{"compound": "wurtzite AlP", "space_group": "P63mc", "method": "DFT-PBEsol", "bulk modulus [GPa]": 87, "experimental value": "AlP (F-43m): bulk modulus = 95 GPa"}